Computed values

crystal & symmetry & case & method & remark & result \\
\hline
monoclinic SnGe$_2$O$_6$ & C2, no. 5 & - & HSE06@PBE & - & theoretical direct gap E$_g$,dir 4.552 eV \\
BaCl2 & P-62m & -1.5% uniaxial strain along [11-20] & PBE & - & electron band mass 0.61 m0 \\
tetragonal Nb$_2$PbBaO$_6$ & P4/mmm, no. 123 & ordering with P4/mmm symmetry, 67% of pairs unlike & SevenNet-0 (machine-learned potential) & - & average volume per atom 14.1 A^3/atom \\
orthorhombic InSr$_2$SbS$_6$ & Pmm2, no. 25 & - & PET-OMat-S (machine-learned potential) & without LO-TO splitting & highest-frequency Γ mode without LO–TO splitting 371 cm-1 \\
trigonal WTaSe$_2$Te$_2$ & P3m1, no. 156 & ε$_{biax}$ = +3% in the (0001) plane & rSCAN & - & theoretical band gap 0.00 eV \\
orthorhombic Zn$_2$CdMg$_2$Se$_5$ & Imm2, no. 44 & - & vdW-DF-C09 & - & electron band mass 0.13 m0 \\
Ta2S5 & Cmmm & - & PBE & - & formation enthalpy -0.71 eV per atom \\
rhombohedral LiAsF$_6$ & R$\bar{3}$, no. 148 & uniaxial strain ∥ [11$\bar{2}$0]: -3%, transverse dimensions constant & PBE0@PBE & - & theoretical direct gap E$_g$,dir 8.419 eV \\